First-principles data

Crystal; Symmetry; System; Functional; Result
ZnTl₂SiTe₄; #121; temperature: 600, bands: hse06, carriers: holes, doping: 19; strained cells' levels (r²SCAN, without spin-orbit coupling); hole deformation potential 2.5 eV
Al₆Ca₅; #65; -; r²SCAN+rVV10; formation energy per atom -0.26 eV per atom